Calculated properties

Calculations on the band of the symmetric Mo-F stretch of F bonded to Mo (mixed with the bend of OH bonded to two Al; one mode per cell) at the reacting site after the step O-H* + O-MoF5* → (O)2MoF4* + HF (earlier: MoF6 binds at O-H and loses F as HF) on hydroxylated (0001) surface of α-Al2O3 at a bridging OH coverage of 15.3 nm⁻² (1.4 nm² cell) with DFT-PBEsol (remark: not checked against measurements; the product may have lower forms; less sure, as it couples to atoms that were held) yield an infrared intensity per cell for polarization perpendicular to the surface of 41 km/mol. Calculations on the band of the antisymmetric Sn-H stretch of SnH3 bonded to Si (2 modes per cell) at the reacting site after the step SnH4(g) → SnH3* + H* (at an adatom and the nearest rest atom (bare Si and bare Si)) on clean Si(111)-2×2 with adatoms (1.5 nm² cell) with rev-vdW-DF2 (remark: not checked against measurements; the product may have lower forms) yield an infrared intensity per cell for polarization perpendicular to the surface of 0.3 km/mol. With DFT-PBEsol, we obtain for the band of the Mo-F stretch of F bonded to Mo (one mode per cell) at the reacting site after the step MoF6 → MoF5* + F* on bare (0001)-oriented Ru (1.0 nm² cell) (remark: not checked against measurements; the product may have lower forms) an infrared intensity per cell for polarization perpendicular to the surface of 52 km/mol. Calculations on the band of the Si-H stretch of SiH bonded to Cl and two O (one mode per cell) at the reacting site after the step O-SiHCl2* + H2O → O-SiHCl(OH)* + HCl (earlier: SiHCl3 binds at O-H and loses Cl as HCl) on amorphous SiO2 surface carrying 4.1 × 10¹⁴ OH/cm² (1.5 nm² cell) with DFT-PBEsol (remark: not checked against measurements; one small patch, and a learned potential made the glass; the product may have lower forms) yield an infrared intensity per cell for polarization perpendicular to the surface of 31 km/mol. With DFT-PBEsol, we obtain for the band of the bend of NH bonded to two Si (the 3rd highest in wavenumber of 3 such; one mode per cell) on amorphous Si3N4 with 4.3 NH2 and 4.3 NH per nm² (1.2 nm² cell) (remark: not checked against measurements; one small patch, and a learned potential made the glass) an infrared intensity per cell for polarization perpendicular to the surface of 1.1 km/mol. With rev-vdW-DF2, we obtain for the band of the antisymmetric Si-N stretch of NH bonded to two Si (mixed with the Si-O stretch of OH bonded to Si; 2 modes per cell) on amorphous Si2N2O with 1.7 NH2, 3.4 OH and 3.4 NH per nm² (1.2 nm² cell) (remark: not checked against measurements; one small patch, and a learned potential made the glass) an infrared intensity per cell for polarization perpendicular to the surface of 66 km/mol. With r2SCAN+rVV10, we obtain for the band of the bend of GeH bonded to three Ge (the lower in wavenumber of 2 such; one mode per cell) at the reacting site after the step O-H* + Hf(NMe2)4 → O-Hf(NMe2)3* + HNMe2 on Ge(100)-(2×1) with coadsorbed OH and H (one pair per dimer, all OH along one edge of the dimer row) (1.3 nm² cell) (remark: not checked against measurements; this method's intensities are noisy on Si and Ge, and weak ones by twofold or more; the product may have lower forms) an infrared intensity per cell for polarization perpendicular to the surface of 0.7 km/mol. With r2SCAN+rVV10, we obtain for the band of the Si-H stretch of SiH bonded to three C (3 modes per cell) at the reacting site after the step Si-H* + SiMe3(NMe2) → Si-SiMe3* + HNMe2 on 4H-SiC(0001), with one H on each top Si atom (1.0 nm² cell) (remark: not checked against measurements; the product may have lower forms) an infrared intensity per cell for polarization perpendicular to the surface of 15 km/mol. Calculations on the band of the scissor of NH2 bonded to Ga (6 modes per cell) on (10-10) surface of GaN with one NH2 group bonded to each outermost gallium and one hydrogen atom to each outermost nitrogen (1.0 nm² cell) with DFT-PBEsol (remark: not checked against measurements) yield an infrared intensity per cell for polarization perpendicular to the surface of 58 km/mol.